formula & space group & theory & result \\
\hline
monoclinic GeSi$_3$O$_8$ & C2 & r2SCAN & largest squared coupling factor of the longitudinal thickness mode 0.5 %; d$_{33}$,max 1.4 pC/N; maximum longitudinal piezoelectric constant e$_{33}$ 0.09 C m⁻²; maximum e$_{31}$,f 0.11 C m⁻²; maximum longitudinal piezoelectric voltage coefficient 36.7 mV m/N; (e$_{31}$,f²/ε)_max 0.3 GPa \\
orthorhombic Li$_3$H$_2$F & Cmc2$_1$ & r2SCAN & largest squared coupling factor of the longitudinal thickness mode 41.6 %; d$_{33}$,max 101.2 pC/N; maximum longitudinal piezoelectric constant e$_{33}$ 1.19 C m⁻²; maximum e$_{31}$,f 1.52 C m⁻²; maximum longitudinal piezoelectric voltage coefficient 468.2 mV m/N; (e$_{31}$,f²/ε)_max 21.6 GPa \\
LaBiNb2O8 & C2 & r2SCAN & largest squared coupling factor of the longitudinal thickness mode 9.3 %; d$_{33}$,max 40.6 pC/N; maximum longitudinal piezoelectric constant e$_{33}$ 2.66 C m⁻²; maximum e$_{31}$,f 3.35 C m⁻²; maximum longitudinal piezoelectric voltage coefficient 78.2 mV m/N; (e$_{31}$,f²/ε)_max 24.8 GPa \\
K2AuNbO4 & Amm2 & r2SCAN & largest squared coupling factor of the longitudinal thickness mode 46.6 %; maximum longitudinal piezoelectric constant e$_{33}$ 5.05 C m⁻²; maximum e$_{31}$,f 8.26 C m⁻²; (e$_{31}$,f²/ε)_max 66.0 GPa; hydrostatic piezoelectric coefficient d$_h$ 29.3 pC/N; minimum principal piezoelectric strain coefficient for a field along the polar axis -2.4 pC/N \\
monoclinic CsInO$_4$H$_4$ & C2 & r2SCAN & largest squared coupling factor of the longitudinal thickness mode 4.6 %; maximum longitudinal piezoelectric constant e$_{33}$ 0.38 C m⁻² \\